Simulation summary

olivine-type Cd₂GeO₄, (100) face
functional: r2SCAN meta-GGA
semilocal EA: 4.43 eV
ionisation energy I at the semilocal level: 6.19 eV

AgNbO3 (Cmcm), (001) surface
functional: r²SCAN+rVV10
remark: about 0.4 eV more on a face of like energy; a learned potential puts a cut that couldn't be used 0.21 J/m² lower; the crystal distorts in a learned potential
semilocal EA: 4.36 eV
ionisation energy I at the semilocal level: 5.70 eV

La₂O₂(SO₄) (C2/c, No. 15), (201̄) face
functional: r²SCAN+rVV10
semilocal EA: 1.27 eV
ionisation energy I at the semilocal level: 6.55 eV

Nd₃TaO₄Cl₆ (P6₃/m, No. 176), (101̄0) face
functional: r²SCAN+rVV10
remark: 4f levels left out
semilocal EA: 4.56 eV
ionisation energy I at the semilocal level: 8.73 eV

K₆Si₂O₇ (P2₁/c, No. 14), (102̄) face
functional: r²SCAN+rVV10
semilocal EA: -0.42 eV
ionisation energy I at the semilocal level: 3.83 eV

Sr₂GaSbO₆ (C2/m, No. 12), (111̄) face
functional: r²SCAN+rVV10
remark: from the mean of two faces 2.1 eV apart; about 2.1 eV more on a face of like energy
semilocal EA: 3.00 eV
ionisation energy I at the semilocal level: 5.32 eV

BiSbTeSe₂ (R3m, No. 160), (0001) face
functional: r²SCAN+rVV10
remark: from the mean of two unlike faces
semilocal EA: 4.47 eV
ionisation energy I at the semilocal level: 4.89 eV

ordered Mg₀.₅Hg₀.₅F₂ (P2₁/c, No. 14), (111̄) face
functional: r²SCAN+rVV10
semilocal EA: 5.63 eV
ionisation energy I at the semilocal level: 8.52 eV